Calculated properties

gas-phase dissociative ionization e⁻ + EtNH2 → CH3CHNH2 + H⁺ + 2 e⁻, parent molecule: ethylamine by CCSD(T)//ωB97X-D3(BJ) -> minimum energy thermochemically required for the reaction at 0 K 17.49 eV
the gas-phase oxidative addition Rh(CH2CHCH2)(CO)2 + NH3 → RhH(CH2CHCH2)(NH2)(CO)2 by r2SCAN-D4//ωB97X-D3(BJ) (remark: the same calculation in ωB97M-V missed its lab check on transition metals' reaction enthalpies; a species has a lower, rearranged form) -> molar reaction enthalpy Δ_rH at T = 298 K 101.0 kJ/mol
gaseous ZrF4(C2H4)⁻, doublet, anion of: (ethylene)tetrafluorozirconium by ωB97X-D3(BJ) -> Hirshfeld partial charge on zirconium 0.66 e, least positive fluorine partial atomic charge (Hirshfeld) -0.35 e, most positive fluorine Hirshfeld atomic charge -0.34 e, Hirshfeld charge on the C2H4 ligand -0.28 e, spin population (Hirshfeld) of the zirconium atom 0.24, lowest integrated spin density on a single F atom (Hirshfeld partitioning) 0.01
gas-phase reaction SnMe3(CF3) → SnMe2(CF3) + Me by a collision-limit estimate on CCSD(T)//PBE0-D3(BJ) (remark: not checked against measurements) -> log10 of an upper bound on the high-pressure rate constant in s⁻¹ at 200 °C -14.0, log10 of an upper bound on the high-pressure rate constant in s⁻¹ at 300 °C -8.3, log10 of an upper bound on the high-pressure rate constant in s⁻¹ at 400 °C -4.2
amorphous indium gallium oxide with an atomic In:Ga ratio of 1:1, Ga atom (bonded to 5 O; 3.84 Å from the defect) at an O vacancy (charge +2; the missing O was bonded to 3 In and 1 Ga; nearest metals In at 2.2 Å, Ga at 2.3 Å, In at 2.5 Å, In at 2.6 Å and Ga at 3.8 Å) by r2SCAN (remark: such values missed their lab check; a learned potential made the glass) -> C_Q (e²qQ/h) of ⁷¹Ga 22.6 MHz, η_Q 0.16
gaseous AlF2(CH3) by HSE06-D3(BJ)//r2SCAN+rVV10 (remark: only r2SCAN+rVV10 has a lab check's verdict) -> ΔE_dim per dimer, negative when the dimer is bound -1.99 eV
Rh adatom on free-standing single-layer 1T-PtSe₂ with a V_Pt monovacancy, initial adsorption site, atom arriving from below by r2SCAN+rVV10 -> Bader effective charge of Rh, positive for electron loss 0.29 e, Hirshfeld magnetic moment of Rh 0.11 μ_B, total spin moment M_tot 1 μ_B, shortest Rh–Se interatomic distance 2.37 angstrom
amorphous gallium zinc oxide with an atomic Ga:Zn ratio of 1:2, O atom (neighbours Zn at 1.94 Å (which has 4 O), Zn at 1.99 Å (4 O), Zn at 2.02 Å (4 O), Zn at 2.06 Å (5 O); 2.35 Å from the defect) at interstitial H (charge 0; as H on metal; nearest metals Zn at 1.7 Å, Zn at 1.8 Å, Zn at 1.9 Å, Zn at 2.8 Å and Zn at 3.5 Å) by LAK on r2SCAN geometries (remark: a learned potential made the glass; the structure isn't a minimum in HSE06; this form is never the stable one in HSE06) -> s-channel spin population in the atom's projector augmented-wave sphere 0.006 electrons, p contribution to the atom's net spin in its projector augmented-wave (PAW) sphere 0.131 electrons
gas-phase reaction AlH2(NiPr2) → AlH3 + iPrN=CMe2 by ωB97M-V//PBE0-D3(BJ) (remark: not checked against measurements; the saddle lies below the separated products) -> one-step activation enthalpy at 298 K 125.3 kJ/mol, one-step activation free energy at 298 K and 1 bar 127 kJ/mol, one-step activation free energy at 500 K and 1 bar 128 kJ/mol, one-step activation free energy at 700 K and 1 bar 128 kJ/mol
melt-quenched TiN interlayer about 5 Å thick between bcc Mo(110) electrodes, 3 small samples computed, value for the lowest in energy, bottom layer written first and top layer last, close-packed atomic rows parallel by PBEsol + Landauer transport (remark: the same calculation in r2SCAN missed its lab check on sharp joins of pure metals; a learned potential made the glass; the film has reacted with the leads) -> specific resistance 2.10 fΩ m², 1 − T̄ (T̄ = mean electron transmission probability) 71.6 %, Landauer conductance divided by cross-sectional area 0.3403 ×10¹⁵ S/m²
methylated amorphous SiO2 (a model of SiOCH), with 2.8 Si-CH3 and 1.4 OH per nm², reaction C-H* + RuO4 → C-(RuO4·H)* at a full inhibitor layer of bis(dimethylamino)dimethylsilane (bound by SiMe2(NMe2)2 + H* → SiC4H12N* + C2H7N; 0.7 per nm²), 1.45 nm² cell, gas at 10 Pa by transition-state theory on rev-vdW-DF2//r2SCAN+rVV10 (remark: not checked against measurements; one patch of a glass that a learned potential made; the slab may have a lower form; with estimated vibrations) -> common logarithm of the forward reaction rate coefficient (per second, from the adsorbed state) at 250 °C 0.1
an O vacancy near the interface of Al2O3 on cation-terminated In0.5Ga0.5As(001), 5.8 Å into the amorphous Al2O3 from interface 1, the upper cation-terminated (001) face of In0.5Ga0.5As against Al2O3, total charge +1, reaction: H in the O vacancy → the vacancy + H on a nearby anion by r2SCAN (remark: one path at one site in one model; the products have a lower arrangement; not checked against measurements) -> barrier height for the reverse reaction 0.07 eV, reaction energy ΔE_r (E_FS − E_IS) 2.37 eV
CH₃CN* → CH₂CN* + H* on Al/Co-terminated CoAl(110) by harmonic transition-state theory on optB88-vdW//rev-vdW-DF2 (remark: the same calculation in rev-vdW-DF2 missed its lab check on barriers) -> log10 of the rate constant of the forward reaction in s⁻¹ at 200 °C -1.6, log10 of the rate constant of the forward reaction in s⁻¹ at 300 °C 0.9, log10 of the rate constant of the forward reaction in s⁻¹ at 400 °C 2.7, log10 of the reverse rate constant in s⁻¹ at 300 °C, per site at unit coverages 3.2, log10 of the probability of reaction per surface impingement from the gas at 300 °C 0.0
Pt [Fm-3m, no. 225], tantalum on a platinum site at a coherent twin boundary (CTB) on (111) by r2SCAN (remark: not checked against measurements; the reference site may not be converged) -> ΔE_seg (site adjacent to the fault plane, nearest position, negative = segregation favored) -0.040 eV, ΔE_seg (most favorable site near the fault, negative = segregation favored) -0.045 eV
gaseous SeI2, name: selenium diiodide by ωB97M-V without VV10//ωB97X-D3(BJ) (remark: not checked against measurements) -> mean electronic polarisability at zero frequency 15.0 Å³
H-terminated Ge(100)-(2×1) with one H per dimer atom, reaction Ge-H* + AlMe2(OiPr) → Ge-AlMe(OiPr)* + CH4 (ligand exchange on a hydrogen-ended surface), 1.28 nm² supercell by RPBE//r2SCAN+rVV10 (remark: not checked against measurements) -> E_a from the adsorbed state 0.80 eV, apparent barrier referenced to separated reactants 1.18 eV, E_a,rev (from adsorbed products) 1.54 eV, max(E_j − E_i) over all states i and later states j of the reaction path, including the desorbed state 1.18 eV
amorphous Al2O3 with 7.2 OH per nm², reaction [C6H5O]* + MoCl5 → Cl* + [C6H5O]MoCl4 at a full inhibitor layer of phenol (bound by phenol + OH* → C6H5O* + H2O; 3.6 per nm²), less one molecule per cell,, 1.11 nm² cell, gas at 10 Pa by transition-state theory on HSE06-D3(BJ)//r2SCAN+rVV10 (remark: not checked against measurements; from a constrained structure, not a true saddle; one patch of a glass that a learned potential made; the products lie above the transition state; the separated products may be too high; the slab has a lower form; with estimated vibrations) -> log10 of net reaction events per site per second at 250 °C, disregarding competing reactions 1.4, log10 of net reaction events per site per second at 400 °C, disregarding competing reactions 1.9, log10 of net reaction events per site per second at 550 °C, disregarding competing reactions 1.5
aluminum nitride AlN, B_Al center, charge +1, spin 1/2, about Cs symmetry, nucleus: N with 3 Al at 1.88 to 1.90 Å, with the most spin by r2SCAN on HSE06 geometries (remark: in a test radical the isotropic part was over 25% off the all-electron value) -> isotropic part of the nitrogen-14 hyperfine tensor 46.9 MHz, ¹⁴N dipolar HFCC A_dip (A∥ = A_iso + 2A_dip) 36.3 MHz
oxygen vacancy near the a-SiO₂/a-InGaZnO₄ interface (model 2), a-SiO₂ side, 5.7 Å from interface 1, site with 2 Si nearest neighbors by TASK (remark: one site in one model; a metastable level in HSE06; the same calculation in HSE06 missed its lab check) -> defect level (+2/+1) above E_V of a-InGaZnO₄ 2.47 eV
amorphous In-Ga-Zn-O (In:Ga:Zn = 1:1:2), Zn atom (neighbours O at 1.92, 1.93 and 2.04 Å; H at 1.70 Å; nearest metal Zn at 2.94 Å; 1.7 Å from the defect) at an O vacancy holding two H (charge 0; as two H on metals; the missing O was bonded to 2 In and 2 Zn; nearest metals Zn at 2.1 Å, Zn at 2.2 Å, In at 2.2 Å, In at 2.5 Å and Zn at 3.5 Å) by LAK on r2SCAN geometries (remark: such values missed their lab check; a learned potential made the glass) -> ⁶⁷Zn quadrupolar coupling constant C_Q 14.4 MHz, η_Q 0.58
low-density non-crystalline InGaZnO₄ (mass density 5.24 g/cm³), O atom (bonded to 2 Ga and 1 Zn; 2.80 Å from the defect) at an O vacancy (charge +2; the missing O was bonded to 2 In and 1 Zn; nearest metals In at 2.0 Å, In at 2.1 Å, Zn at 2.3 Å, Ga at 3.1 Å and Zn at 3.2 Å) by r2SCAN (remark: not checked against measurements; a learned potential made the glass; includes a lasting rearrangement of the glass; without the cell's charged background, about 0.2 eV higher per unit of positive charge; with the core hole its sign may differ) -> initial-state O 1s core-level shift (CLS) from the mean O binding energy in the defect-free film 0.34 eV, defect-induced initial-state shift in the O 1s binding energy of the same atom 0.60 eV
gaseous SiHFBrI, name: bromofluoroiodosilane by B2GP-PLYP-D3(BJ)//ωB97X-D3(BJ) (remark: not checked against measurements) -> EA (adiabatic) 0.90 eV, vertical photodetachment energy of the anion 2.57 eV
bixbyite In2O3 [Ia-3], K on In's site, S6-symmetric In site, charge -2, no free-carrier scattering, 1e20 defects/cm³ by PBEsol (partly with r2SCAN force constants) + T-matrix and Boltzmann transport (remark: the same calculation in r2SCAN missed its lab check on dopants that give free carriers; rough, as an atom is too loosely held to be harmonic) -> κ_L (300 K, defect mass perturbation only) 12.3 W/m·K
180° domain wall on (010) in ferroelectric orthorhombic Pca2_1 HfO₂ with Sr substituted for Hf at the wall, unflipped tetragonal distortion, zero polar-layer shift across the wall, q = -2, defect at x = 0, y = 0, z = 0 of the nonpolar parent cell, areal density 1/(53 Å²) on the wall, wall migration with oxygen remaining in the same tetrahedral hole by LDA on r2SCAN+rVV10 geometries (remark: not checked against measurements) -> energy barrier for moving the defect-free domain wall over the same wall area 0.191 eV